{"compound": "ScZr4Ni5Sn5", "space_group": "R3m", "system": "V_Zr^{0} (site 4 of 4), 45-site supercell, all Δμ = 0 relative to the elemental phases", "method": "r²SCAN", "formation enthalpy [eV]": 4.98}
{"compound": "D019 Ti3Sn", "space_group": "P63/mmc", "system": "Ag substituting for Sn, 25% Ag", "method": "GGA-PBEsol", "remark": "doubtful: the average over energy may be far from the value at the Fermi level itself, and can even change the other way", "electronic density of states near the Fermi level (within about 0.4 eV) [states/eV per atom]": 1.217}
{"compound": "Li2PtH6 (lithium hexahydridoplatinate(IV))", "space_group": "Fm-3m", "system": "Cr_Pt, 1-in-8 replacement", "method": "r²SCAN", "energy of substitution [eV]": 5.04}
{"compound": "YNi2In", "space_group": "P6_3/mmc", "system": "(10-10) face, 7.5 Å thick film", "method": "r2SCAN+rVV10", "electronic density of states near the Fermi level (within about 0.2 eV) [states/eV per atom]": 0.677}
{"compound": "HfNi11P", "space_group": "C2/m", "system": "V_Ni^{0} (next to 8 Ni and 2 P), 26 atoms per supercell", "method": "r²SCAN", "electronic density of states near the Fermi level (within about 0.4 eV) [states/eV per atom]": 1.308}
{"compound": "beta-InSe", "space_group": "P63/mmc", "system": "Co substituting for In, 1 in 16", "method": "DFT-LDA", "net magnetic moment of the simulation cell (spin only) [Bohr magnetons]": 2, "maximum site-projected spin moment [Bohr magnetons]": 1.755}
{"compound": "NiAs-type SnCu", "system": "Ni_Sn, 1-in-16 replacement", "method": "mBEEF", "electronic density of states near the Fermi level (within about 0.4 eV) [states/eV per atom]": 0.371}
{"compound": "CrIr", "space_group": "Pmma", "system": "(100) face, 12.5 Å thick film", "method": "rMS-RPBEl", "electronic density of states near the Fermi level (within about 0.2 eV) [states/eV per atom]": 0.843}
{"compound": "Ta2N (ditantalum nitride)", "space_group": "P-31m", "system": "Ga_Ta, 16.7% Ga-doped", "method": "mBEEF", "electronic density of states near the Fermi level (within about 0.4 eV) [states/eV per atom]": 0.337}
{"compound": "Ti3Ru2Cu", "space_group": "P4/mmm", "system": "(110) face, 8.6 Å thick film", "method": "r²SCAN", "vacuum work function [eV]": 4.46}
{"compound": "Hf2Zn2Ga", "space_group": "P4/mbm", "method": "r²SCAN", "formation energy [eV per atom]": -0.33}
{"compound": "Ba5Mg4Ga", "space_group": "P4/mmm", "system": "(110) face, 8.8 Å thick film", "method": "r²SCAN", "mean nearest-neighbour (NN) spacing [Å]": 3.599, "separation of the film's two opposite outermost atomic planes [Å]": 6.222, "min. internuclear distance [Å]": 3.371}
{"compound": "Ba2IrO3", "space_group": "Immm", "system": "(010) face, 8.0 Å thick film", "method": "BEEF-vdW", "electronic density of states near the Fermi level (within about 0.2 eV) [states/eV per atom]": 0.460}
{"compound": "InNiBi", "space_group": "F-43m", "method": "optPBE-vdW", "electronic density of states near the Fermi level (within about 0.2 eV) [states/eV per atom]": 0.435, "Fermi-surface average of vF [10⁵ m/s]": 7.620}
{"compound": "CaCo2BP", "space_group": "I4mm", "system": "(100) face, 5.4 Å thick film", "method": "GGA-PBEsol", "γ_surf [J m-2]": 2.06}
{"compound": "ScZrRuFe", "space_group": "F-43m", "method": "MACE-MPA-0 (machine-learned potential)", "remark": "without LO-TO splitting", "ω_max(Γ) [1/cm]": 234}